Simulation summary

Calculations on gaseous Ti(NEt2)4⁻ (doublet, anion of: tetrakis(diethylamido)titanium) with ωB97X-D3(BJ) yield a minimum Ti–N distance between central atom and ligand of 1.998 Å, a longest Ti–N distance from the central atom to a ligand of 2.012 Å, a θ_min(N–Ti–N) of 104 degrees and a ∠(N–Ti–N)_max of 116 degrees.
Calculations on antipolar orthorhombic (Pbca) HfO2 with Sn on 6.25% of the cation sites (clamped to the polar phase's (001) plane at 0% biaxial strain, in its own lowest orientation, one quasi-random Hf30Sn2O64 cell) with LDA (remark: not checked against measurements) yield a ΔE relative to the polar Pca2_1 film of -16.8 meV per formula unit.
With r2SCAN with semicore states, we obtain for an O atom (bonded to 2 Ga and 1 Zn at 1.86 to 1.97 Å) in amorphous gallium-zinc oxide (1:1 Ga:Zn) (non-defective cell, melt-quench realization 6) (remark: such values missed their lab check; a learned potential made the glass) a C_Q(¹⁷O) of 5.24 MHz.
With B3LYP-D4/C-PCM with 12 explicit outer waters, we obtain for [Ru(NH₃)₂(H₂O)₄]⁴⁺ in the aqueous phase (octahedral, S = 1) an average Ru–N(NH₃) bond distance of 2.069 Å, an average Ru–OH₂ bond length of 1.997 Å, a total number of HBs donated to the outer solvating waters of 13 and a count of accepted hydrogen bonds from outer-sphere water of 0.00.
With LAK on r2SCAN geometries, we obtain for an In atom (bonded to 6 O at 2.13 to 2.21 Å) in amorphous In-Ga-Zn oxide (In:Ga:Zn = 5:1:6) (defect-free, quenched sample 6) (remark: such values missed their lab check, which had only other elements; a learned potential made the glass) a C_Q (e²qQ/h) of ¹¹⁵In of 118 MHz.
With DD-r2SCAN, we obtain for the F_O-V_O associate in zircon-type ZrSiO₄ (energetically preferred configuration in each charge state) (remark: not checked against measurements) an Ω_rel for q = +3 with EF at the valence-band maximum of 5.1 Å^3, a trace of the relaxation volume tensor for q = +3, EF at the CBM of 18.0 Å^3, a biaxial strain coefficient of the formation energy ((001) plane, tensile strain positive) in charge state +3, Fermi energy at the valence-band maximum of -111 meV/%, a strain sensitivity of the defect formation energy under [100] uniaxial tensile stress, signed minimum over orientations (q = +3, Fermi level at VBM) of -91 meV/% and a maximum strain derivative of the defect formation energy over orientations, uniaxial tension along [100], charge state +3, Fermi level at the VBM of -14 meV/%.
With HSE06, we obtain for Sr on Hf's site next to Y on Hf's site in HfZrO4 (space group Pc) (polar orthorhombic phase, Hf and Zr in alternate (001) planes, charge 0, spin 1/2, about C1 symmetry, nucleus: Zr with 7 O at 2.08 to 2.30 Å, 2.11 Å from the atom with the most spin) (remark: a lower, rearranged state exists; the isotropic part is numerically unsure by about 3 MHz; the isotropic part lacks core polarization) a ⁹¹Zr isotropic hyperfine coupling constant of 11.7 MHz.
Calculations on tetragonal (P42/nmc) Hf0.75Zr0.25O2 with Ca on 6.25% of the cation sites and compensating vacancies on 3.12% of the O sites (stress-free, one quasi-random Hf23Zr7Ca2O62 cell) with LDA (remark: the same calculation in r2SCAN+rVV10 missed its lab check; the tetragonal cell is distorted, and is tetragonal only on average) yield an energy referenced to the polar Pca21 structure of -23.1 meV per formula unit.
With PBEsol on rescaled r2SCAN geometries, we obtain for a free-standing (110) slab, 1.14 nm thick, of WSi₂ (space group I4/mmm) (5 layers of atoms, upper face decorated with ordered oxygen adatoms at an areal density of 5.6 nm⁻²) (remark: this method missed its lab check on elements' work functions) a WF (avg. of top and bottom faces) of 4.62 eV.
Calculations on an In atom (with a share of the trapped electrons; neighbours O at 2.18, 2.24 and 2.31 Å; nearest metal Ga at 3.09 Å; 2.82 Å from the defect) at interstitial H (charge -1; as a hydroxyl; nearest metals Ga at 2.3 Å, In at 2.4 Å, In at 2.5 Å, In at 2.7 Å and In at 2.8 Å) in amorphous In-Ga oxide (In:Ga = 2:1) with r2SCAN (remark: not checked against measurements; a learned potential made the glass; it may ionize in a larger cell; metals trap two of the electrons, and in HSE06 such forms are almost never as stable as charge +1; without the cell's charged background, about 0.2 eV higher per unit of positive charge; with the core hole its sign may differ) yield an initial-state chemical shift of the In 1s binding energy from its mean in the defect-free film of 0.20 eV and an initial-state ΔBE(In 1s) vs. the same atom without the defect of -0.39 eV.
Calculations on the reaction Si-C + CH3OH → Si-OCH3 + H-C of one molecule with one Si-C bond in amorphous organosilicate dielectric (SiCOH) with a CH₂ bridge fraction of 0.25 (model composition Si₃₂C₁₆O₄₈H₃₂) (1.86 Å bond selected for a low-energy activated complex, first shell of 3 O and 1 C for the attacked Si, 2 H and 2 Si for the leaving C, Si–C–neighbor angles 110°, 110°, 112°) with r2SCAN on r2SCAN+rVV10 geometries (remark: not checked against measurements; the glass is a bond-switching model) yield an initial-state energy (molecule next to the bond) referenced to the free gas and the bare glass of -0.18 eV.
With r2SCAN+rVV10, we obtain for the reaction Ti-O + NH3 → Ti-NH2 + H-O of one molecule with one Ti-O bond in SrTiO₃ glass (at one 1.92 Å bond picked as typical, with the attacked Ti bonded to 5 O, and the leaving O to 3 Ti and 2 Sr at angles of 84°, 92°, 102° and 114° to the bond) (remark: barely checked against measurements; a learned potential made the glass; other bonds change too; probably about 0.2 eV too low, to judge by coupled cluster on molecules; the search is unsure in glasses with a metal; includes the molecule's move from another atom, where it may react more easily; the attacked bond doesn't fully break) an activation barrier ΔE‡ referenced to the molecule's most stable precursor state at the bond of 1.14 eV.
With binary-encounter-Bethe (BEB) theory on Hartree-Fock orbitals with an ωB97M-V threshold, we obtain for gaseous MnBr(CO)5 (name: bromopentacarbonylmanganese) (remark: not checked against measurements; its ionization threshold is unsure) a total cross section for ionization by electron impact at 10 eV of 0.241 Å² and a total cross section for ionization by electron impact at 12 eV of 1.25 Å².
With r2SCAN ΔSCF on r2SCAN+rVV10 geometries, we obtain for a Cl atom (in Cl5W; bonded to W; Cl-W 2.26 Å; one of 2 alike) of reacted WCl6 (split into Cl5W (on Hf and O) and Cl (on Hf)) on clean m-HfO₂(-111) (adsorbed at an areal density of 0.76/nm²) (remark: not checked against measurements; other products may be lower) an initial-state contribution to the chlorine 2p3/2 chemical shift from chlorine bonded to tungsten in WCl₆ vapour of -0.20 eV.
With r2SCAN+rVV10, we obtain for one niobium atom on an unsupported 1T-SnS₂ monolayer with two sulfur vacancies, one on each side, at the closest possible distance (remark: this method missed its lab check; a lower state that displaces an atom of the sheet isn't counted) a −ΔE_ads at the most stable site, relative to the free atom of 6.78 eV, a relative energy of the deepest site (zero: Nb atom in its bulk) of -0.01 eV and an energy change from an adatom on the pristine sheet to the most stable site of -1.35 eV.
With r2SCAN, we obtain for F-43m SiGe with [Zn_Ge] = 1.5×10²¹ cm⁻³ (6.25% of Ge sites) (neutral dopants arranged periodically in an ordered alloy, fixed undoped r2SCAN cell, without spin-orbit interaction) (remark: the same calculation in HSE06 missed its lab check) a calculated band gap change of the undoped host at the same hole concentration in a jellium background of 0.064 eV, a m*_opt (undoped host + jellium, same hole concentration) of 0.394 m_0 and an unscreened plasma energy of the pristine host with as many holes and a uniform compensating background charge of 3.20 eV.